Relaxed structures from a DFT study of these cases:
- a 2-atom Re cluster on bare TiC(100)
- a single Re adatom on bare TiC(100)
- a 3-atom Re cluster on bare TiC(100)
- a 4-atom Re cluster on bare TiC(100)
- a 5-atom Re cluster on bare TiC(100)
- a 6-atom Re cluster on bare TiC(100)

They can include metastable forms and reference structures, such as a clean host or a free molecule. Learned potentials proposed many of the starting structures, and made any amorphous part.

A slab (C52Re3Ti52, net moment 2.3 μB), relaxed in r2SCAN+rVV10 with the first 52 atoms held:
107
Lattice="11.0156 0 0 0 11.0156 0 0 0 25" pbc="T T F"
C 0 0 2
Ti 2.118 0.424 2
C 4.237 0.847 2
Ti 6.355 1.271 2
C 8.474 1.695 2
Ti 10.592 2.118 2
C 1.695 2.542 2
Ti 3.813 2.966 2
C 5.932 3.389 2
Ti 8.05 3.813 2
C 10.168 4.237 2
Ti 1.271 4.66 2
C 3.389 5.084 2
Ti 5.508 5.508 2
C 7.626 5.932 2
Ti 9.745 6.355 2
C 0.847 6.779 2
Ti 2.966 7.202 2
C 5.084 7.626 2
Ti 7.202 8.05 2
C 9.321 8.474 2
Ti 0.424 8.897 2
C 2.542 9.321 2
Ti 4.66 9.745 2
C 6.779 10.168 2
Ti 8.897 10.592 2
Ti 0 0 4.16
C 2.118 0.424 4.16
Ti 4.237 0.847 4.16
C 6.355 1.271 4.16
Ti 8.474 1.695 4.16
C 10.592 2.118 4.16
Ti 1.695 2.542 4.16
C 3.813 2.966 4.16
Ti 5.932 3.389 4.16
C 8.05 3.813 4.16
Ti 10.168 4.237 4.16
C 1.271 4.66 4.16
Ti 3.389 5.084 4.16
C 5.508 5.508 4.16
Ti 7.626 5.932 4.16
C 9.745 6.355 4.16
Ti 0.847 6.779 4.16
C 2.966 7.202 4.16
Ti 5.084 7.626 4.16
C 7.202 8.05 4.16
Ti 9.321 8.474 4.16
C 0.424 8.897 4.16
Ti 2.542 9.321 4.16
C 4.66 9.745 4.16
Ti 6.779 10.168 4.16
C 8.897 10.592 4.16
Ti 9.746 6.354 6.194
C 0.007 0.007 6.333
Ti 2.12 0.423 6.297
C 4.232 0.847 6.32
Ti 6.337 1.266 6.275
C 8.463 1.688 6.299
Ti 10.597 2.116 6.283
Ti 3.792 2.969 6.299
C 5.916 3.376 6.307
Ti 8.033 3.795 6.277
Ti 1.255 4.673 6.285
C 3.382 5.083 6.348
Ti 5.498 5.499 6.286
C 0.847 6.779 6.321
Ti 3.006 7.212 6.273
C 5.11 7.626 6.348
Ti 7.219 8.034 6.282
C 9.329 8.463 6.314
Ti 0.432 8.902 6.281
C 2.548 9.332 6.341
Ti 4.681 9.743 6.299
C 6.779 10.153 6.343
Ti 8.888 10.621 6.265
C 1.686 2.562 6.353
C 10.165 4.255 6.355
C 7.641 5.936 6.355
Ti 0.009 0.078 8.406
Ti 4.234 0.858 8.392
Ti 8.424 1.671 8.365
Ti 1.703 2.52 8.443
Ti 5.892 3.33 8.375
Ti 10.052 4.064 8.434
Ti 3.442 5.072 8.433
Ti 7.5 5.757 8.438
Ti 1.116 6.855 8.37
Ti 5.094 7.623 8.438
Ti 9.297 8.721 8.361
Ti 2.628 9.38 8.414
Ti 6.756 10.221 8.431
C 2.116 0.453 8.519
C 6.332 1.244 8.501
C 10.561 2.104 8.504
C 3.784 2.963 8.512
C 7.986 3.736 8.452
C 5.492 5.462 8.513
C 3.068 7.23 8.497
C 4.674 9.742 8.516
C 8.89 10.651 8.476
C 0.416 8.873 8.672
C 1.163 4.736 8.906
C 7.317 7.973 8.91
C 9.304 5.693 9.752
Re 0.11 5.744 10.353
Re 8.653 7.391 10.357
Re 10.946 8.143 10.469

A slab (C52Re3Ti52), relaxed in RPBE with the first 52 atoms held:
107
Lattice="11.0156 0 0 0 11.0156 0 0 0 25" pbc="T T F"
C 0 0 2
Ti 2.118 0.424 2
C 4.237 0.847 2
Ti 6.355 1.271 2
C 8.474 1.695 2
Ti 10.592 2.118 2
C 1.695 2.542 2
Ti 3.813 2.966 2
C 5.932 3.389 2
Ti 8.05 3.813 2
C 10.168 4.237 2
Ti 1.271 4.66 2
C 3.389 5.084 2
Ti 5.508 5.508 2
C 7.626 5.932 2
Ti 9.745 6.355 2
C 0.847 6.779 2
Ti 2.966 7.202 2
C 5.084 7.626 2
Ti 7.202 8.05 2
C 9.321 8.474 2
Ti 0.424 8.897 2
C 2.542 9.321 2
Ti 4.66 9.745 2
C 6.779 10.168 2
Ti 8.897 10.592 2
Ti 0 0 4.16
C 2.118 0.424 4.16
Ti 4.237 0.847 4.16
C 6.355 1.271 4.16
Ti 8.474 1.695 4.16
C 10.592 2.118 4.16
Ti 1.695 2.542 4.16
C 3.813 2.966 4.16
Ti 5.932 3.389 4.16
C 8.05 3.813 4.16
Ti 10.168 4.237 4.16
C 1.271 4.66 4.16
Ti 3.389 5.084 4.16
C 5.508 5.508 4.16
Ti 7.626 5.932 4.16
C 9.745 6.355 4.16
Ti 0.847 6.779 4.16
C 2.966 7.202 4.16
Ti 5.084 7.626 4.16
C 7.202 8.05 4.16
Ti 9.321 8.474 4.16
C 0.424 8.897 4.16
Ti 2.542 9.321 4.16
C 4.66 9.745 4.16
Ti 6.779 10.168 4.16
C 8.897 10.592 4.16
Ti 2.124 0.418 6.308
C 4.239 0.846 6.342
Ti 6.353 1.273 6.319
Ti 10.594 2.113 6.315
Ti 3.809 2.966 6.319
Ti 8.045 3.817 6.32
C 10.171 4.226 6.338
Ti 1.273 4.666 6.318
Ti 5.509 5.51 6.319
Ti 2.966 7.206 6.321
C 5.084 7.629 6.345
Ti 7.194 8.053 6.31
Ti 0.43 8.903 6.31
C 2.543 9.323 6.343
Ti 4.662 9.748 6.311
C 6.775 10.166 6.342
Ti 8.895 10.593 6.302
C 0.005 11.008 6.339
C 8.471 1.693 6.36
C 1.701 2.543 6.362
C 5.936 3.387 6.369
C 3.384 5.082 6.368
C 7.614 5.928 6.371
Ti 9.747 6.342 6.353
C 0.857 6.778 6.369
C 9.32 8.474 6.351
Ti 4.244 0.829 8.441
Ti 5.068 7.648 8.441
Ti 9.306 8.547 8.418
Ti 2.562 9.336 8.444
Ti 6.762 10.166 8.441
Ti 0.012 11.005 8.436
Ti 8.474 1.613 8.45
Ti 1.725 2.459 8.453
Ti 5.874 3.36 8.468
Ti 10.188 4.131 8.453
Ti 3.445 5.096 8.465
Ti 7.539 5.985 8.495
C 9.729 6.428 8.548
Ti 0.909 6.859 8.493
C 2.128 0.423 8.567
C 6.35 1.259 8.579
C 10.606 2.058 8.556
C 3.827 2.958 8.584
C 5.477 5.523 8.575
C 2.981 7.231 8.565
C 7.184 8.063 8.585
C 0.437 8.908 8.587
C 4.66 9.754 8.57
C 8.892 10.594 8.56
C 8.023 3.796 8.755
C 1.303 4.655 8.76
Re 9.791 6.109 10.473
Re 8.629 4.113 10.555
Re 0.615 4.712 10.556

A slab (C52Re3Ti52), relaxed in PBEsol with the first 52 atoms held:
107
Lattice="11.0156 0 0 0 11.0156 0 0 0 25" pbc="T T F"
C 0 0 2
Ti 2.118 0.424 2
C 4.237 0.847 2
Ti 6.355 1.271 2
C 8.474 1.695 2
Ti 10.592 2.118 2
C 1.695 2.542 2
Ti 3.813 2.966 2
C 5.932 3.389 2
Ti 8.05 3.813 2
C 10.168 4.237 2
Ti 1.271 4.66 2
C 3.389 5.084 2
Ti 5.508 5.508 2
C 7.626 5.932 2
Ti 9.745 6.355 2
C 0.847 6.779 2
Ti 2.966 7.202 2
C 5.084 7.626 2
Ti 7.202 8.05 2
C 9.321 8.474 2
Ti 0.424 8.897 2
C 2.542 9.321 2
Ti 4.66 9.745 2
C 6.779 10.168 2
Ti 8.897 10.592 2
Ti 0 0 4.16
C 2.118 0.424 4.16
Ti 4.237 0.847 4.16
C 6.355 1.271 4.16
Ti 8.474 1.695 4.16
C 10.592 2.118 4.16
Ti 1.695 2.542 4.16
C 3.813 2.966 4.16
Ti 5.932 3.389 4.16
C 8.05 3.813 4.16
Ti 10.168 4.237 4.16
C 1.271 4.66 4.16
Ti 3.389 5.084 4.16
C 5.508 5.508 4.16
Ti 7.626 5.932 4.16
C 9.745 6.355 4.16
Ti 0.847 6.779 4.16
C 2.966 7.202 4.16
Ti 5.084 7.626 4.16
C 7.202 8.05 4.16
Ti 9.321 8.474 4.16
C 0.424 8.897 4.16
Ti 2.542 9.321 4.16
C 4.66 9.745 4.16
Ti 6.779 10.168 4.16
C 8.897 10.592 4.16
Ti 2.125 0.417 6.262
C 4.239 0.846 6.291
Ti 6.352 1.272 6.273
C 8.471 1.689 6.305
Ti 10.595 2.108 6.265
C 1.701 2.54 6.306
Ti 3.81 2.965 6.272
C 5.933 3.386 6.313
Ti 8.041 3.816 6.281
C 10.171 4.222 6.271
Ti 1.276 4.666 6.279
C 3.387 5.083 6.312
Ti 5.508 5.511 6.271
C 7.612 5.931 6.313
Ti 9.747 6.342 6.293
C 0.858 6.781 6.311
Ti 2.967 7.207 6.273
C 5.084 7.629 6.292
Ti 7.193 8.054 6.266
C 9.32 8.474 6.299
Ti 0.431 8.904 6.266
C 2.544 9.323 6.291
Ti 4.662 9.748 6.265
C 6.775 10.166 6.29
Ti 8.895 10.592 6.258
C 0.005 11.007 6.288
Ti 4.243 0.83 8.348
Ti 10.189 4.125 8.339
Ti 5.069 7.648 8.348
Ti 9.306 8.545 8.33
Ti 2.561 9.336 8.35
Ti 6.763 10.167 8.348
Ti 0.012 11.004 8.345
Ti 8.474 1.614 8.355
Ti 1.724 2.461 8.357
Ti 5.874 3.362 8.372
Ti 3.444 5.098 8.37
Ti 7.54 5.983 8.397
C 9.728 6.431 8.425
Ti 0.91 6.857 8.396
C 2.128 0.423 8.459
C 6.351 1.261 8.474
C 10.607 2.054 8.456
C 3.825 2.959 8.477
C 5.476 5.524 8.467
C 2.982 7.233 8.46
C 7.184 8.064 8.475
C 0.437 8.908 8.478
C 4.66 9.754 8.462
C 8.892 10.594 8.454
C 8.023 3.8 8.583
C 1.3 4.658 8.586
Re 9.799 6.073 10.311
Re 8.616 4.106 10.368
Re 0.631 4.711 10.368

A slab (C52Re3Ti52), relaxed in RPBE with the first 52 atoms held:
107
Lattice="11.0156 0 0 0 11.0156 0 0 0 25" pbc="T T F"
C 0 0 2
Ti 2.118 0.424 2
C 4.237 0.847 2
Ti 6.355 1.271 2
C 8.474 1.695 2
Ti 10.592 2.118 2
C 1.695 2.542 2
Ti 3.813 2.966 2
C 5.932 3.389 2
Ti 8.05 3.813 2
C 10.168 4.237 2
Ti 1.271 4.66 2
C 3.389 5.084 2
Ti 5.508 5.508 2
C 7.626 5.932 2
Ti 9.745 6.355 2
C 0.847 6.779 2
Ti 2.966 7.202 2
C 5.084 7.626 2
Ti 7.202 8.05 2
C 9.321 8.474 2
Ti 0.424 8.897 2
C 2.542 9.321 2
Ti 4.66 9.745 2
C 6.779 10.168 2
Ti 8.897 10.592 2
Ti 0 0 4.16
C 2.118 0.424 4.16
Ti 4.237 0.847 4.16
C 6.355 1.271 4.16
Ti 8.474 1.695 4.16
C 10.592 2.118 4.16
Ti 1.695 2.542 4.16
C 3.813 2.966 4.16
Ti 5.932 3.389 4.16
C 8.05 3.813 4.16
Ti 10.168 4.237 4.16
C 1.271 4.66 4.16
Ti 3.389 5.084 4.16
C 5.508 5.508 4.16
Ti 7.626 5.932 4.16
C 9.745 6.355 4.16
Ti 0.847 6.779 4.16
C 2.966 7.202 4.16
Ti 5.084 7.626 4.16
C 7.202 8.05 4.16
Ti 9.321 8.474 4.16
C 0.424 8.897 4.16
Ti 2.542 9.321 4.16
C 4.66 9.745 4.16
Ti 6.779 10.168 4.16
C 8.897 10.592 4.16
Ti 2.117 0.407 6.308
Ti 6.349 1.281 6.33
C 8.47 1.698 6.346
Ti 10.57 2.111 6.309
C 1.694 2.539 6.348
Ti 3.809 2.964 6.291
Ti 8.041 3.821 6.338
Ti 1.266 4.653 6.293
C 3.389 5.084 6.272
Ti 5.513 5.516 6.293
Ti 9.753 6.347 6.338
Ti 2.969 7.204 6.29
C 5.085 7.63 6.348
Ti 7.224 8.058 6.309
C 9.324 8.47 6.346
Ti 0.43 8.887 6.331
Ti 4.662 9.762 6.308
C 6.783 10.184 6.338
Ti 8.897 10.592 6.309
C 11.011 11 6.338
C 4.231 0.86 6.37
C 5.918 3.406 6.405
C 10.173 4.234 6.379
C 7.622 5.934 6.379
C 0.861 6.762 6.406
C 2.548 9.308 6.37
Ti 3.389 5.085 8.328
Ti 8.475 1.679 8.447
Ti 1.595 2.395 8.413
Ti 5.183 7.773 8.413
Ti 9.32 8.489 8.447
Ti 6.805 10.206 8.43
Ti 10.989 10.978 8.431
Ti 4.231 0.822 8.485
C 10.562 2.079 8.55
Ti 5.992 3.355 8.531
Ti 10.133 4.201 8.494
Ti 7.662 5.968 8.494
Ti 0.786 6.813 8.532
C 7.233 8.089 8.55
Ti 2.548 9.346 8.486
C 2.099 0.365 8.558
C 6.357 1.292 8.582
C 8.059 3.812 8.598
C 9.736 6.356 8.599
C 0.422 8.876 8.582
C 4.679 9.803 8.558
C 8.897 10.592 8.566
C 3.759 2.958 8.93
C 1.279 4.592 8.93
C 5.5 5.576 8.926
C 3.021 7.21 8.933
Re 2.629 3.945 10.328
Re 4.151 6.222 10.329
Re 3.391 5.083 12.208

A slab (C52Re3Ti52), relaxed in PBEsol with the first 52 atoms held:
107
Lattice="11.0156 0 0 0 11.0156 0 0 0 25" pbc="T T F"
C 0 0 2
Ti 2.118 0.424 2
C 4.237 0.847 2
Ti 6.355 1.271 2
C 8.474 1.695 2
Ti 10.592 2.118 2
C 1.695 2.542 2
Ti 3.813 2.966 2
C 5.932 3.389 2
Ti 8.05 3.813 2
C 10.168 4.237 2
Ti 1.271 4.66 2
C 3.389 5.084 2
Ti 5.508 5.508 2
C 7.626 5.932 2
Ti 9.745 6.355 2
C 0.847 6.779 2
Ti 2.966 7.202 2
C 5.084 7.626 2
Ti 7.202 8.05 2
C 9.321 8.474 2
Ti 0.424 8.897 2
C 2.542 9.321 2
Ti 4.66 9.745 2
C 6.779 10.168 2
Ti 8.897 10.592 2
Ti 0 0 4.16
C 2.118 0.424 4.16
Ti 4.237 0.847 4.16
C 6.355 1.271 4.16
Ti 8.474 1.695 4.16
C 10.592 2.118 4.16
Ti 1.695 2.542 4.16
C 3.813 2.966 4.16
Ti 5.932 3.389 4.16
C 8.05 3.813 4.16
Ti 10.168 4.237 4.16
C 1.271 4.66 4.16
Ti 3.389 5.084 4.16
C 5.508 5.508 4.16
Ti 7.626 5.932 4.16
C 9.745 6.355 4.16
Ti 0.847 6.779 4.16
C 2.966 7.202 4.16
Ti 5.084 7.626 4.16
C 7.202 8.05 4.16
Ti 9.321 8.474 4.16
C 0.424 8.897 4.16
Ti 2.542 9.321 4.16
C 4.66 9.745 4.16
Ti 6.779 10.168 4.16
C 8.897 10.592 4.16
C 3.389 5.084 6.199
Ti 2.116 0.404 6.261
C 4.231 0.858 6.314
Ti 6.349 1.28 6.281
C 8.469 1.698 6.292
Ti 10.567 2.108 6.261
C 1.691 2.535 6.29
Ti 3.808 2.96 6.261
C 5.92 3.404 6.343
Ti 8.042 3.82 6.287
C 10.169 4.232 6.322
Ti 1.262 4.65 6.264
Ti 5.517 5.518 6.263
C 7.625 5.936 6.322
Ti 9.752 6.348 6.287
C 0.859 6.764 6.343
Ti 2.971 7.208 6.262
C 5.088 7.633 6.29
Ti 7.227 8.06 6.261
C 9.326 8.471 6.292
Ti 0.43 8.888 6.281
C 2.549 9.31 6.315
Ti 4.663 9.764 6.261
C 6.784 10.185 6.286
Ti 8.897 10.592 6.263
C 11.011 10.999 6.286
Ti 3.391 5.083 8.204
Ti 1.59 2.388 8.317
Ti 5.191 7.779 8.317
Ti 6.806 10.206 8.338
Ti 10.989 10.978 8.338
Ti 4.228 0.823 8.386
Ti 8.471 1.681 8.352
C 10.556 2.074 8.446
Ti 5.985 3.36 8.419
Ti 10.133 4.2 8.391
Ti 7.662 5.968 8.392
Ti 0.794 6.809 8.419
C 7.24 8.094 8.446
Ti 9.324 8.488 8.352
Ti 2.551 9.345 8.386
C 2.097 0.36 8.452
C 6.356 1.293 8.474
C 8.058 3.813 8.485
C 9.737 6.354 8.485
C 0.424 8.875 8.473
C 4.683 9.808 8.452
C 8.898 10.592 8.456
C 3.757 2.963 8.747
C 1.282 4.592 8.741
C 5.496 5.577 8.745
C 3.021 7.205 8.743
Re 2.626 3.95 10.148
Re 4.143 6.225 10.148
Re 3.373 5.095 11.989

A slab (C52Re4Ti52, net moment 2.7 μB), relaxed in r2SCAN+rVV10 with the first 52 atoms held:
108
Lattice="11.0156 0 0 0 11.0156 0 0 0 25" pbc="T T F"
C 0 0 2
Ti 2.118 0.424 2
C 4.237 0.847 2
Ti 6.355 1.271 2
C 8.474 1.695 2
Ti 10.592 2.118 2
C 1.695 2.542 2
Ti 3.813 2.966 2
C 5.932 3.389 2
Ti 8.05 3.813 2
C 10.168 4.237 2
Ti 1.271 4.66 2
C 3.389 5.084 2
Ti 5.508 5.508 2
C 7.626 5.932 2
Ti 9.745 6.355 2
C 0.847 6.779 2
Ti 2.966 7.202 2
C 5.084 7.626 2
Ti 7.202 8.05 2
C 9.321 8.474 2
Ti 0.424 8.897 2
C 2.542 9.321 2
Ti 4.66 9.745 2
C 6.779 10.168 2
Ti 8.897 10.592 2
Ti 0 0 4.16
C 2.118 0.424 4.16
Ti 4.237 0.847 4.16
C 6.355 1.271 4.16
Ti 8.474 1.695 4.16
C 10.592 2.118 4.16
Ti 1.695 2.542 4.16
C 3.813 2.966 4.16
Ti 5.932 3.389 4.16
C 8.05 3.813 4.16
Ti 10.168 4.237 4.16
C 1.271 4.66 4.16
Ti 3.389 5.084 4.16
C 5.508 5.508 4.16
Ti 7.626 5.932 4.16
C 9.745 6.355 4.16
Ti 0.847 6.779 4.16
C 2.966 7.202 4.16
Ti 5.084 7.626 4.16
C 7.202 8.05 4.16
Ti 9.321 8.474 4.16
C 0.424 8.897 4.16
Ti 2.542 9.321 4.16
C 4.66 9.745 4.16
Ti 6.779 10.168 4.16
C 8.897 10.592 4.16
C 0 0 6.291
Ti 2.123 0.426 6.307
C 4.236 0.85 6.331
Ti 6.357 1.277 6.283
C 8.462 1.7 6.334
Ti 10.59 2.123 6.307
C 1.7 2.554 6.335
Ti 3.818 2.972 6.285
C 5.929 3.392 6.316
Ti 8.044 3.818 6.286
C 10.165 4.236 6.331
Ti 1.277 4.659 6.283
C 3.392 5.087 6.316
Ti 5.508 5.508 6.284
C 7.624 5.929 6.316
Ti 9.739 6.357 6.283
C 0.85 6.78 6.33
Ti 2.972 7.198 6.285
C 5.087 7.623 6.316
Ti 7.198 8.043 6.285
C 9.316 8.462 6.335
Ti 0.426 8.893 6.307
C 2.554 9.316 6.334
Ti 4.659 9.739 6.283
C 6.78 10.165 6.33
Ti 8.893 10.59 6.307
Ti 0 0.001 8.339
Ti 4.298 0.869 8.39
Ti 8.394 1.751 8.423
Ti 1.75 2.623 8.423
Ti 5.92 3.412 8.39
Ti 10.146 4.298 8.391
Ti 3.412 5.096 8.39
Ti 7.603 5.92 8.39
Ti 0.87 6.718 8.388
Ti 5.096 7.604 8.389
Ti 9.264 8.393 8.423
Ti 2.624 9.265 8.423
Ti 6.718 10.145 8.39
C 6.341 1.278 8.508
C 3.821 2.979 8.51
C 8.035 3.822 8.508
C 1.279 4.677 8.506
C 5.508 5.508 8.499
C 9.737 6.341 8.508
C 2.979 7.194 8.51
C 7.194 8.035 8.508
C 4.676 9.736 8.506
C 2.159 0.431 8.564
C 10.584 2.16 8.563
C 0.432 8.858 8.566
C 8.857 10.582 8.565
Re 1.642 0.333 10.437
Re 10.683 1.648 10.436
Re 0.331 9.377 10.439
Re 9.373 10.686 10.437

A slab (C52Re4Ti52, net moment 0.6 μB), relaxed in r2SCAN+rVV10 with the first 52 atoms held:
108
Lattice="11.0156 0 0 0 11.0156 0 0 0 25" pbc="T T F"
C 0 0 2
Ti 2.118 0.424 2
C 4.237 0.847 2
Ti 6.355 1.271 2
C 8.474 1.695 2
Ti 10.592 2.118 2
C 1.695 2.542 2
Ti 3.813 2.966 2
C 5.932 3.389 2
Ti 8.05 3.813 2
C 10.168 4.237 2
Ti 1.271 4.66 2
C 3.389 5.084 2
Ti 5.508 5.508 2
C 7.626 5.932 2
Ti 9.745 6.355 2
C 0.847 6.779 2
Ti 2.966 7.202 2
C 5.084 7.626 2
Ti 7.202 8.05 2
C 9.321 8.474 2
Ti 0.424 8.897 2
C 2.542 9.321 2
Ti 4.66 9.745 2
C 6.779 10.168 2
Ti 8.897 10.592 2
Ti 0 0 4.16
C 2.118 0.424 4.16
Ti 4.237 0.847 4.16
C 6.355 1.271 4.16
Ti 8.474 1.695 4.16
C 10.592 2.118 4.16
Ti 1.695 2.542 4.16
C 3.813 2.966 4.16
Ti 5.932 3.389 4.16
C 8.05 3.813 4.16
Ti 10.168 4.237 4.16
C 1.271 4.66 4.16
Ti 3.389 5.084 4.16
C 5.508 5.508 4.16
Ti 7.626 5.932 4.16
C 9.745 6.355 4.16
Ti 0.847 6.779 4.16
C 2.966 7.202 4.16
Ti 5.084 7.626 4.16
C 7.202 8.05 4.16
Ti 9.321 8.474 4.16
C 0.424 8.897 4.16
Ti 2.542 9.321 4.16
C 4.66 9.745 4.16
Ti 6.779 10.168 4.16
C 8.897 10.592 4.16
Ti 7.201 8.052 6.231
Ti 2.112 0.437 6.278
C 4.222 0.86 6.308
Ti 6.349 1.287 6.285
C 8.473 1.67 6.347
Ti 10.588 2.096 6.3
C 1.696 2.543 6.316
Ti 3.818 2.986 6.299
Ti 8.055 3.789 6.284
C 10.181 4.223 6.328
Ti 1.276 4.651 6.284
C 3.414 5.091 6.347
Ti 5.528 5.521 6.274
C 7.623 5.936 6.337
Ti 9.748 6.347 6.3
C 0.859 6.771 6.32
Ti 2.96 7.196 6.277
C 5.098 7.628 6.339
C 9.306 8.471 6.332
Ti 0.437 8.905 6.277
C 2.534 9.333 6.299
Ti 4.633 9.767 6.267
C 6.783 10.162 6.342
Ti 8.887 10.572 6.271
C 10.997 11.01 6.349
C 5.933 3.404 6.353
Ti 0.047 0.02 8.443
Ti 4.179 0.887 8.379
Ti 8.467 1.7 8.437
Ti 1.705 2.542 8.387
Ti 5.918 3.348 8.443
Ti 10.236 4.152 8.395
Ti 3.367 5.077 8.435
Ti 7.756 5.709 8.441
Ti 0.927 6.754 8.385
Ti 4.912 7.742 8.396
Ti 9.556 8.431 8.435
Ti 2.512 9.359 8.369
Ti 6.604 10.299 8.404
C 2.089 0.441 8.5
C 6.306 1.306 8.499
C 10.601 2.097 8.505
C 3.813 2.984 8.508
C 8.076 3.721 8.518
C 1.309 4.648 8.509
C 2.948 7.228 8.483
C 0.484 8.903 8.495
C 4.596 9.801 8.47
C 9.827 6.291 8.562
C 5.509 5.606 8.952
C 8.803 10.548 8.972
C 6.829 8.3 9.252
Re 6.567 6.678 10.303
Re 8.22 9.158 10.31
Re 9.231 6.688 10.474
Re 7.974 7.524 12.192

A slab (C52Re4Ti52, net moment 1.9 μB), relaxed in RPBE with the first 52 atoms held:
108
Lattice="11.0156 0 0 0 11.0156 0 0 0 25" pbc="T T F"
C 0 0 2
Ti 2.118 0.424 2
C 4.237 0.847 2
Ti 6.355 1.271 2
C 8.474 1.695 2
Ti 10.592 2.118 2
C 1.695 2.542 2
Ti 3.813 2.966 2
C 5.932 3.389 2
Ti 8.05 3.813 2
C 10.168 4.237 2
Ti 1.271 4.66 2
C 3.389 5.084 2
Ti 5.508 5.508 2
C 7.626 5.932 2
Ti 9.745 6.355 2
C 0.847 6.779 2
Ti 2.966 7.202 2
C 5.084 7.626 2
Ti 7.202 8.05 2
C 9.321 8.474 2
Ti 0.424 8.897 2
C 2.542 9.321 2
Ti 4.66 9.745 2
C 6.779 10.168 2
Ti 8.897 10.592 2
Ti 0 0 4.16
C 2.118 0.424 4.16
Ti 4.237 0.847 4.16
C 6.355 1.271 4.16
Ti 8.474 1.695 4.16
C 10.592 2.118 4.16
Ti 1.695 2.542 4.16
C 3.813 2.966 4.16
Ti 5.932 3.389 4.16
C 8.05 3.813 4.16
Ti 10.168 4.237 4.16
C 1.271 4.66 4.16
Ti 3.389 5.084 4.16
C 5.508 5.508 4.16
Ti 7.626 5.932 4.16
C 9.745 6.355 4.16
Ti 0.847 6.779 4.16
C 2.966 7.202 4.16
Ti 5.084 7.626 4.16
C 7.202 8.05 4.16
Ti 9.321 8.474 4.16
C 0.424 8.897 4.16
Ti 2.542 9.321 4.16
C 4.66 9.745 4.16
Ti 6.779 10.168 4.16
C 8.897 10.592 4.16
C 0 0 6.327
Ti 2.121 0.425 6.335
Ti 6.356 1.275 6.309
Ti 10.59 2.121 6.335
Ti 3.818 2.971 6.311
C 5.929 3.392 6.342
Ti 8.045 3.818 6.311
Ti 1.276 4.659 6.309
C 3.392 5.087 6.342
Ti 5.508 5.508 6.309
C 7.624 5.929 6.342
Ti 9.74 6.356 6.309
Ti 2.971 7.198 6.311
C 5.087 7.624 6.342
Ti 7.198 8.045 6.311
Ti 0.425 8.894 6.335
Ti 4.659 9.74 6.309
Ti 8.894 10.59 6.335
C 4.236 0.85 6.356
C 8.465 1.698 6.365
C 1.698 2.551 6.365
C 10.166 4.236 6.356
C 0.85 6.779 6.356
C 9.317 8.465 6.366
C 2.551 9.317 6.365
C 6.779 10.166 6.356
Ti 0 0 8.413
Ti 4.297 0.868 8.441
Ti 5.92 3.412 8.439
Ti 10.147 4.296 8.44
Ti 3.412 5.095 8.439
Ti 7.604 5.92 8.439
Ti 0.869 6.719 8.441
Ti 5.095 7.604 8.439
Ti 6.719 10.147 8.441
Ti 8.392 1.752 8.477
Ti 1.752 2.624 8.477
Ti 9.263 8.392 8.477
Ti 2.624 9.263 8.477
C 2.161 0.431 8.65
C 6.339 1.279 8.579
C 10.584 2.161 8.649
C 3.823 2.981 8.58
C 8.035 3.823 8.58
C 1.279 4.676 8.579
C 5.508 5.508 8.566
C 9.736 6.34 8.579
C 2.981 7.192 8.58
C 7.192 8.035 8.58
C 0.432 8.855 8.65
C 4.676 9.736 8.579
C 8.855 10.584 8.65
Re 1.658 0.333 10.543
Re 10.683 1.659 10.542
Re 0.333 9.358 10.543
Re 9.357 10.683 10.543
